DFT results

crystal  symmetry  system  functional  remark  result
H interstitial (H_i) near the interface, o-Hf₀.₅Zr₀.₅O₂(100) on a-Al₂O₃  -  0.1 Å into the amorphous Al2O3 from interface 1, bonded to 1 O at charge +1, bonded to 2 Al at charge -1  HSE  one site in one model; its depth differs with its charge; this method missed its lab check; includes rebonding  mass-weighted displacement ΔQ between the charge states (+1/-1) 7.9 amu^½ Å
bare monoclinic ZrO2(-111)  -  C atom (bonded to O and W, and to O of the surface) of intact adsorbed W(CO)6, coverage 0.75 per nm²  HSE06 ΔSCF on r2SCAN+rVV10 geometries  its lab check passed, but had no case like this; less sure, as electrons probably drifted into a level that the hole pulls down  core-level C 1s binding energy (from the vacuum level of the adsorbate-free surface, calibrated to one measured line) 292.38 eV
RuCl₄ on NH-precovered Ru(0001) (7.9 NH/nm²)  -  1.02 nm² cell  RPBE//rev-vdW-DF2  the same calculation in rev-vdW-DF2 missed its lab check on clean surfaces  adsorption energy (negative if bound) -2.05 eV
trinickel silicide (Ni₃Si)  Pm3̄m  Ni-site Ca  RPBE on r2SCAN geometries  not checked against measurements  solution energy (against bulk Ca and bulk Ni) 2.87 eV
cuprite cuprous oxide  -  Cu-site Rh, with the pure elements as reservoirs  r2SCAN with HSE06 band edges  not checked against measurements  formation energy with Fermi level in mid gap 1.22 eV; most stable charge with Fermi level in mid gap 0.00 e
tetragonal SrTiO3  I4/mcm  Pd on Ti's site, charge -2, spin 1, about Ci symmetry, nucleus: Ti with 6 O at 1.80 to 2.02 Å, 3.89 Å from the atom with the most spin, mean of 2 alike  r2SCAN on HSE06 geometries  hardly checked against measurements for such a metal; much of the isotropic part may be the PAW potential's error; some of the distortion may be the host's own; the orbital term is left out, and may be large; in a test radical the isotropic part was over 25% off the all-electron value  isotropic ⁴⁷Ti hyperfine coupling a -4.15 MHz
diffusion of the pair of substitutional Cu and a vacancy on Ti sites along the Σ5 (210)[001] symmetric tilt grain boundary in rock-salt TiN  -  -  GGA-PBEsol  not checked against measurements  segregation energy from the same defect in bulk TiN (negative if bound) -1.22 eV
orthorhombic Sb2Se3  Pnma  Pb on Sb's site, on the 4c site with 6 Se neighbours at a mean 2.95 Å  r2SCAN+rVV10  -  distance from the Pb atom to its nearest neighbour, Se (charge +1) 2.93 Å; displacement of the Pb atom from the lattice site (charge +1) 0.58 Å